| Crystal | Symmetry | Case | Functional | Remark | Result |
|---|---|---|---|---|---|
| bixbyite yttria | - | Y-site Ni, on the Y site with 6 O neighbours at a mean 2.28 Å, net spin 2 μB at charge -1 and 1 μB at charge -2, in a metastable form at charge -1 | HISS | one vibration describes it poorly; such values missed their lab check | SHR in charge state -1, from the geometry of charge state -2 75; energy of the effective phonon mode at charge -1, 1D configuration coordinate for the -1/-2 transition 19 meV; SHR in charge state -2, from the geometry of charge state -1 69; energy of the effective phonon mode at charge -2, 1D configuration coordinate for the -1/-2 transition 22 meV |
| zincblende gallium(III) arsenide | No. 216 | vacancy–H defect pair (V_As–H_i), net spin 1 μB at charge +1 and 0 μB at charge 0 | hybrid DFT (HSE06) | one charge is never the lowest (negative U); one vibration describes it poorly; from an extrapolated curve; such values missed their lab check | SHR in charge state +1, from the geometry of charge state 0 72 |